DFT results

Formula; Space group; System; Method; Remark; Result; observed
(VₓFe₁₋ₓ)₂O₃ (x = 0.375); #167; random substitutional alloy; r²SCAN+U; -; V/N 10.2 Å³ per atom; -
Ca8In3; P-1; (010) surface, ending in In over 2 Ca and, on the other side, ending in Ca over Ca2In; r2SCAN meta-GGA; -; "average surface energy 0.68 J/m2; mean tensile surface stress averaged over in-plane directions 0.3 N/m"; -
NaHoSe₂(101̄1); #166; terminated by a half layer of Na, with Se beneath, from the bulk band edges; r²SCAN+rVV10; 4f levels left out; CBM depth below vacuum 3.00 eV; -
CuMg₂GaSe₄; #121; Cu_Mg, at the defect's most favorable μ limit; r²SCAN with HSE06 band edges; further charges may be stable; defect formation energy at mid-gap 0.19 eV; -
Mg₂AsN₃; #36; Mg_As; r²SCAN with HSE06 band edges; -; "N_unpaired (q = -2) 1; N_unpaired (q = -3) 0.00"; -
Sc₃SbO₇(110); #20; terminated by a half layer of O, with 2 O, O, Sc₂Sb₂, O, 2 O, 2 O and O beneath, from the bulk band edges; r2SCAN meta-GGA; -; CBM depth below vacuum 3.02 eV; -
C₁₀H₁₂CdN₄O₄(011̄); #2; H-terminated, with H (out of CONH), C, H, CO (out of C₃O), O (out of CONH), H, Cd and N beneath, from the bulk band edges; HSE06 hybrid DFT; -; CBM depth below vacuum 1.37 eV; -
AgCd₂AlTe₄(001); #121; terminated by a half layer of Cd, with 2 Te beneath, from the bulk band edges; HSE06 hybrid DFT; -; CBM depth below vacuum 3.72 eV; -
Sr2Al6O11; Pnnm; Cl on O's site, site 4g at 0.06 0.3 0, in the growth that favours it most; r²SCAN with HSE06 band edges; further charges may be stable; "ΔEf(q = +1) with the Fermi energy at the VBM -1.37 eV; ΔEf(q = 0) with the Fermi energy at the VBM 3.58 eV; ΔEf(q = -1) with the Fermi energy at the VBM 8.45 eV"; -
yttrium orthoscandate; #73; V_Y, Wyckoff 8d, x = 0.25, y = 0.03, z = 0; r²SCAN with HSE06 band edges; further charges may be stable; "0–0 transition energy for electron capture starting from charge state -2 3.66 eV; structural relaxation energy after a defect of charge -2 captures an electron 1.20 eV; mean energy of the phonons coupled to electron capture by a center of charge -2 53 meV; lower bound on the Huang–Rhys factor S for electron capture in charge state -2 22.9; classical barrier for electron capture by multiphonon emission at a center of charge -2 1.25 eV; photoluminescence peak energy for radiative recombination of a conduction-band electron with the defect in charge state -2 2.45 eV"; -
gallium(III) arsenide; -; Te_As–N_As complex; HSE06 hybrid DFT; shallow levels aren't counted; most favorable charge state for all EF from VBM to CBM 1 e; -
Ba₂MgB₆O₁₂; #148; Tb_Ba, at the defect's most favorable μ limit; r²SCAN with HSE06 band edges; further charges may be stable; "ΔEf(q = +1) with the Fermi energy at the VBM -2.49 eV; ΔEf(q = -1) with the Fermi energy at the VBM 8.31 eV; ΔEf(q = -2) with the Fermi energy at the VBM 15.01 eV; ΔEf(q = -3) with the Fermi energy at the VBM 20.64 eV"; -
TlBe₂(BO₃)F₂(0001); #155; terminated by a half layer of Tl, with F beneath; r2SCAN meta-GGA; -; outward relaxation of surface Tl atoms relative to the slab center -0.23 Å; -
beta-trisilicon tetranitride; -; Pb_Si; r²SCAN with HSE06 band edges; -; "(0/2−) CTL above the VBM 3.15 eV; (0/2−) CTL below the CBM 2.61 eV"; -
cubic diamond (carbon); -; (110)-oriented surface, terminated by a half layer of C, with C beneath, from the bulk band edges; r2SCAN meta-GGA; -; CBM depth below vacuum 1.32 eV; electron affinity 1.4 eV (diamond, single crystal, (110) face, oxygen-terminated surface, UPS)
dehydrated dioptase (copper(II) metasilicate); -; (101̄1)-oriented surface, Cu-terminated, with 2 O beneath; r2SCAN meta-GGA; -; outward relaxation of surface Cu atoms relative to the slab center -0.66 Å; -
cesium tetrathioarsenate; #62; Mo_As; HSE06 hybrid DFT; -; "(1+/0) CTL above the VBM 1.87 eV; (1+/0) CTL below the CBM 1.61 eV; (0/1−) CTL above the VBM 2.94 eV; (0/1−) CTL below the CBM 0.53 eV"; -
τ-Co₂₀Al₃B₆; -; neutral V_B, under boron-rich conditions; r2SCAN meta-GGA; -; "unrelaxed defect formation energy 1.89 eV; change in net magnetisation 3.4 Bohr magnetons"; -
strontium metagermanate; #2; C_O, 2i site at (0.31, 0.63, 0.67); HSE06 hybrid DFT; further charges may be stable; "(1−/2−) CTL above the VBM 3.66 eV; (1−/2−) CTL below the CBM 1.59 eV"; -
elemental silicon; -; Siᵢ–Pt_Si complex; HSE06 hybrid DFT; "Pt_Si–Si_i(+1) has rearranged away from the named sites; shallow levels aren't counted"; maximum stable defect charge q 1 e; -
LaZn2PN4; I-42m; (102) surface, ending in N over N and LaZn2P, from the bulk band edges; r2SCAN meta-GGA; -; E_vac − E_VBM 4.34 eV; -
ZnIn₄Ga(101); #97; terminated by a half layer of Ga, with In beneath; r2SCAN meta-GGA; -; mean of the two principal surface stresses (tension positive) 0.3 N/m; -
RbYTe₂(0001); #194; terminated by a half layer of Rb, with Te beneath; r²SCAN+rVV10; The ionisation energy lies outside the usual range, so it may be wrong; surface energy σ 0.50 J/m2; -
TaNiGa(110); #216; terminated by a half layer of TaNiGa, with TaNiGa beneath; r2SCAN meta-GGA; -; surface energy σ 2.83 J/m2; -